{"formula": "gas-phase reaction BH2Br → BH + HBr", "xc": "PBE0-D3(BJ)", "modulus of the imaginary harmonic frequency of the transition structure [cm⁻¹]": 402, "internuclear distance of the partially broken B-H bond in the activated complex [Å]": 2.399, "internuclear distance of the partially broken B-Br bond in the activated complex [Å]": 2.711, "transition-state Br-H bond length (bond being formed) [Å]": 1.426}
{"formula": "gas-phase reaction SnMe4 + HF → SnMe3F + CH4", "xc": "PBE0-D3(BJ)", "modulus of the imaginary harmonic frequency of the transition structure [cm⁻¹]": 1007, "internuclear distance of the partially broken F-H bond in the activated complex [Å]": 1.208, "internuclear distance of the partially broken Sn-C bond in the activated complex [Å]": 2.446, "transition-state C-H bond length (bond being formed) [Å]": 1.337, "transition-state Sn-F bond length (bond being formed) [Å]": 2.323}
{"formula": "the gas-phase reaction Y(OEt)3 + H2O → Y(OH)(OEt)2 + EtOH", "xc": "PBE0-D3(BJ)", "modulus of the imaginary harmonic frequency of the transition structure [cm⁻¹]": 821, "internuclear distance of the partially broken O-H bond in the activated complex [Å]": 1.201, "internuclear distance of the partially broken Y-O bond in the activated complex [Å]": 2.232, "transition-state O-H bond length (bond being formed) [Å]": 1.228, "transition-state Y-O bond length (bond being formed) [Å]": 2.272}
{"formula": "gas-phase reaction Si5H12 + NH3 → Si(SiH3)3(NH2) + SiH4", "xc": "PBE0-D3(BJ)", "modulus of the imaginary harmonic frequency of the transition structure [cm⁻¹]": 134, "internuclear distance of the partially broken N-H bond in the activated complex [Å]": 1.059, "d(Si-Si) of the breaking bond in the transition state [Å]": 3.157, "transition-state Si-H bond length (bond being formed) [Å]": 2.295, "transition-state Si-N bond length (bond being formed) [Å]": 1.905}
{"formula": "gas-phase reaction RuCp(allyl)(CO) + NH3 → Ru(allyl)(NH2)(CO) + CpH", "xc": "PBE0-D3(BJ)", "modulus of the imaginary harmonic frequency of the transition structure [cm⁻¹]": 930, "internuclear distance of the partially broken N-H bond in the activated complex [Å]": 1.468, "internuclear distance of the partially broken Ru-C bond in the activated complex [Å]": 3.002, "transition-state C-H bond length (bond being formed) [Å]": 1.258, "transition-state Ru-N bond length (bond being formed) [Å]": 2.083}
{"formula": "gas-phase reaction Ga(NEt2)3 + H2O → Ga(NEt2)2(OH) + HNEt2", "xc": "PBE0-D3(BJ)", "modulus of the imaginary harmonic frequency of the transition structure [cm⁻¹]": 744, "internuclear distance of the partially broken O-H bond in the activated complex [Å]": 1.129, "internuclear distance of the partially broken Ga-N bond in the activated complex [Å]": 1.968, "transition-state N-H bond length (bond being formed) [Å]": 1.427, "transition-state Ga-O bond length (bond being formed) [Å]": 2.065}
{"formula": "the gas-phase reaction Rh(thd)3 + NH3 → Rh(NH2)(thd)2 + Hthd", "case": "thd: 2,2,6,6-tetramethyl-3,5-heptanedionato", "xc": "PBE0-D3(BJ)", "modulus of the imaginary harmonic frequency of the transition structure [cm⁻¹]": 183, "internuclear distance of the partially broken N-H bond in the activated complex [Å]": 1.710, "internuclear distance of the partially broken Rh-O bond in the activated complex [Å]": 2.175, "transition-state O-H bond length (bond being formed) [Å]": 1.035, "transition-state Rh-N bond length (bond being formed) [Å]": 1.981}
{"formula": "the gas-phase reaction Al(iPr-amd)(CH3)2 → Al(CH3CH(CH3)NC(CH2)NCH(CH3)CH3)(CH3) + CH4", "case": "iPr-amd: N,N'-diisopropylacetamidinate", "xc": "PBE0-D3(BJ)", "magnitude of the imaginary vibrational wavenumber at the saddle point [cm⁻¹]": 1312, "carbon-hydrogen distance in the activated complex (bond being broken) [Å]": 1.543, "aluminum-carbon distance in the activated complex (bond being broken) [Å]": 2.243, "forming C-H bond distance at the TS [Å]": 1.391}
{"formula": "gas-phase reaction InH2Br → InH + HBr", "xc": "PBE0-D3(BJ)", "modulus of the imaginary harmonic frequency of the transition structure [cm⁻¹]": 801, "internuclear distance of the partially broken In-H bond in the activated complex [Å]": 1.795, "internuclear distance of the partially broken In-Br bond in the activated complex [Å]": 2.911, "transition-state Br-H bond length (bond being formed) [Å]": 1.847}
{"formula": "the gas-phase reaction TaCl5 + HF → TaFCl4 + HCl", "xc": "PBE0-D3(BJ)", "modulus of the imaginary harmonic frequency of the transition structure [cm⁻¹]": 614, "internuclear distance of the partially broken F-H bond in the activated complex [Å]": 1.202, "internuclear distance of the partially broken Ta-Cl bond in the activated complex [Å]": 2.616, "transition-state Cl-H bond length (bond being formed) [Å]": 1.509, "transition-state Ta-F bond length (bond being formed) [Å]": 2.076}
{"formula": "the gas-phase reaction GaMe2(OEt) → GaMe2(OH) + C2H4", "xc": "PBE0-D3(BJ)", "modulus of the imaginary harmonic frequency of the transition structure [cm⁻¹]": 1585, "internuclear distance of the partially broken C-H bond in the activated complex [Å]": 1.552, "internuclear distance of the partially broken O-C bond in the activated complex [Å]": 1.701, "transition-state O-H bond length (bond being formed) [Å]": 1.145}
{"formula": "gas-phase reaction CH3NHCH2CH2N(CH3)CH3 → CH3N(CH3)CH2CH2NCH2 + H2", "xc": "PBE0-D3(BJ)", "magnitude of the imaginary vibrational wavenumber at the saddle point [cm⁻¹]": 1178, "carbon-hydrogen distance in the activated complex (bond being broken) [Å]": 1.563, "nitrogen-hydrogen distance in the activated complex (bond being broken) [Å]": 2.295, "H···H distance in the TS, forming bond [Å]": 1.122}
{"formula": "gas-phase reaction Ti(nPr)4 → TiH(nPr)3 + propene", "xc": "ωB97M-V", "modulus of the imaginary harmonic frequency of the transition structure [cm⁻¹]": 109, "internuclear distance of the partially broken C-H bond in the activated complex [Å]": 2.032, "internuclear distance of the partially broken Ti-C bond in the activated complex [Å]": 2.422, "transition-state Ti-H bond length (bond being formed) [Å]": 1.715}
{"formula": "gas-phase reaction Al(NMe2)3 + H2O → Al(NMe2)2(OH) + HNMe2", "xc": "PBE0-D3(BJ)", "modulus of the imaginary harmonic frequency of the transition structure [cm⁻¹]": 388, "internuclear distance of the partially broken O-H bond in the activated complex [Å]": 1.079, "internuclear distance of the partially broken Al-N bond in the activated complex [Å]": 1.897, "transition-state N-H bond length (bond being formed) [Å]": 1.540, "transition-state Al-O bond length (bond being formed) [Å]": 1.956}
{"formula": "gas-phase reaction SiH(NMe2)3 → Si(NMe2)2 + HNMe2", "xc": "PBE0-D3(BJ)", "modulus of the imaginary harmonic frequency of the transition structure [cm⁻¹]": 1484, "internuclear distance of the partially broken Si-H bond in the activated complex [Å]": 1.612, "internuclear distance of the partially broken Si-N bond in the activated complex [Å]": 1.909, "transition-state N-H bond length (bond being formed) [Å]": 1.389}
{"formula": "gas-phase reaction AlH2(hfac) → Al(hfac) + H2", "case": "hfac: hexafluoroacetylacetonate", "xc": "ωB97M-V", "remark": "the program warned about an electronic state", "magnitude of the imaginary vibrational wavenumber at the saddle point [cm⁻¹]": 1431, "shortest Al-H distance in the transition state (breaking bond) [Å]": 1.564, "longest Al-H distance in the transition state (breaking bond) [Å]": 1.850, "H···H distance in the TS, forming bond [Å]": 1.297}
{"formula": "gas-phase reaction Be(OMe)2 → BeH(OMe) + HCHO", "xc": "PBE0-D3(BJ)", "modulus of the imaginary harmonic frequency of the transition structure [cm⁻¹]": 423, "internuclear distance of the partially broken C-H bond in the activated complex [Å]": 2.288, "internuclear distance of the partially broken Be-O bond in the activated complex [Å]": 1.746, "transition-state Be-H bond length (bond being formed) [Å]": 1.391}
{"formula": "gas-phase reaction SiMe2(OMe)2 + NH3 → SiMe(NH2)(OMe)2 + CH4", "xc": "PBE0-D3(BJ)", "modulus of the imaginary harmonic frequency of the transition structure [cm⁻¹]": 1067, "internuclear distance of the partially broken N-H bond in the activated complex [Å]": 1.152, "internuclear distance of the partially broken Si-C bond in the activated complex [Å]": 2.464, "transition-state C-H bond length (bond being formed) [Å]": 1.567, "transition-state Si-N bond length (bond being formed) [Å]": 1.858}
{"formula": "gas-phase reaction GeCl3(NHiPr) → GeHCl3 + HN=CMe2", "xc": "PBE0-D3(BJ)", "modulus of the imaginary harmonic frequency of the transition structure [cm⁻¹]": 660, "internuclear distance of the partially broken C-H bond in the activated complex [Å]": 1.827, "internuclear distance of the partially broken Ge-N bond in the activated complex [Å]": 1.946, "transition-state Ge-H bond length (bond being formed) [Å]": 1.668}
{"formula": "gas-phase reaction NCCHO → HCN + CO", "xc": "PBE0-D3(BJ)", "magnitude of the imaginary vibrational wavenumber at the saddle point [cm⁻¹]": 1418, "carbon-hydrogen distance in the activated complex (bond being broken) [Å]": 1.103, "dTS(C–C) of the breaking bond [Å]": 2.244, "forming C-H bond distance at the TS [Å]": 1.793}
{"formula": "gas-phase reaction ZnH2 + NH3 → ZnH(NH2) + H2", "xc": "PBE0-D3(BJ)", "modulus of the imaginary harmonic frequency of the transition structure [cm⁻¹]": 1390, "internuclear distance of the partially broken N-H bond in the activated complex [Å]": 1.376, "internuclear distance of the partially broken Zn-H bond in the activated complex [Å]": 1.910, "length of the incipient H-H bond at the saddle point [Å]": 1.009, "transition-state Zn-N bond length (bond being formed) [Å]": 1.974}
{"formula": "gas-phase reaction SiMe3(NEt2) + HF → SiMe2F(NEt2) + CH4", "xc": "PBE0-D3(BJ)", "modulus of the imaginary harmonic frequency of the transition structure [cm⁻¹]": 807, "internuclear distance of the partially broken F-H bond in the activated complex [Å]": 1.236, "internuclear distance of the partially broken Si-C bond in the activated complex [Å]": 2.205, "transition-state C-H bond length (bond being formed) [Å]": 1.288, "transition-state Si-F bond length (bond being formed) [Å]": 2.109}
{"formula": "the gas-phase reaction Pt(CH3)3Cp → Pt(CH3)2 + cyclo[CH(CH3)CHCHCHCH]", "xc": "PBE0-D3(BJ)", "magnitude of the imaginary vibrational wavenumber at the saddle point [cm⁻¹]": 515, "shortest Pt-C distance in the transition state (breaking bond) [Å]": 2.349, "longest Pt-C distance in the transition state (breaking bond) [Å]": 2.432, "C···C distance in the TS, forming bond [Å]": 2.07}
{"formula": "gas-phase reaction Ti(NEt2)4 + H2S → Ti(NEt2)3(SH) + HNEt2", "xc": "PBE0-D3(BJ)", "modulus of the imaginary harmonic frequency of the transition structure [cm⁻¹]": 896, "internuclear distance of the partially broken S-H bond in the activated complex [Å]": 1.603, "internuclear distance of the partially broken Ti-N bond in the activated complex [Å]": 2.043, "transition-state N-H bond length (bond being formed) [Å]": 1.365, "transition-state Ti-S bond length (bond being formed) [Å]": 3.814}